Calculated properties

wurtzite GaN (P63mc), As on N's site next to Mn on Ga's site, charge +2, spin 1, about C3v symmetry, nucleus: Ga with 3 N at 1.92 Å and 1 As at 2.32 Å, 3.8 Å from the atom with the most spin, mean of 3 alike / PBEsol on HSE06 geometries / ⁶⁹Ga quadrupolar coupling constant C$_{Q}$: 23.6 MHz / ∫(ρ↑ − ρ↓) dV over the atom's Voronoi cell: 0.012 electrons